First-principles data

At the r2SCAN+rVV10 level, tetragonal (P42/nmc) HfO2 with Ba on 3.12% of the cation sites and W on 3.12% of the cation sites (stress-free, one quasi-random Hf30BaWO64 cell) (remark: the tetragonal cell is distorted, and is tetragonal only on average) shows an effective coordination number of Ba of 7.9, a mean bond length of Ba of 2.529 Å, an effective coordination number of Hf of 6.5, a mean bond length of Hf of 2.132 Å, an effective coordination number of W of 5.0 and a mean bond length of W of 1.877 Å.